1. Ni2SnSb [P-6m2], (11-20) face, 3.9 Å film: HSE12s work function Φ 4.7 eV
2. Ni4ZnO5, film, in (001) orientation,, about 7 Å thick ({110} on the underlying cubic axes), with Fe for the outermost Ni: HSE06 hybrid DFT IP 5.0 eV
3. Sc4CoSb [C2/c]: r2SCAN meta-GGA cell volume per atom 22 A^3/atom
4. LaRhNiSnAs [P4/nmm], (101) surface, 11.9 Å film: DFT (PBEsol) work function Φ 3.3 eV
5. PbGe2Br6 [C2/m], two-dimensional crystal, 3 layers: rVV10 cleavage energy 0.3 J m⁻²
6. V2Rh3 [Immm], (010) face, 7.1 Å film: DFT (PBEsol) (remark: doubtful: the cells may differ in a second way, such as a distortion that only some of them made, so their differences needn't come from the stated change) shortest interatomic distance d_min 2.355 Å
7. MgInSnBi, (110) film, about 7 Å thick (on the ordered crystal's own axes), with Cd for the outermost In: r2SCAN meta-GGA work function Φ 4.1 eV
8. TaNb2Si2 [P4/mbm], (100) face, 6.7 Å film: DFT (PBEsol) work function Φ 4.4 eV
9. Mo3SiGe5 [C2]: HSE06 hybrid DFT (remark: doubtful: it includes the strain energy of another functional's geometry) enthalpy of mixing ΔH_mix from the P6222 end members MoSi2 and MoGe2 14.49 meV per atom
10. Y2HfN3 [I4/mmm], La dopant on an Y site, 1 in 10: HSE06 hybrid DFT density of states within about 0.4 eV of the Fermi energy 0.158 states/eV per atom
11. CaNb2O6 [C2/m]: HSE06 hybrid DFT calculated largest Eg near the Fermi energy 5.243 eV, calculated energy gap between occupied and unoccupied states 5.243 eV
12. Cr3Si-type Mo3Pt, As dopant on a Pt site, 12.5% As: r2SCAN meta-GGA density of states within about 0.4 eV of the Fermi energy 0.876 states/eV per atom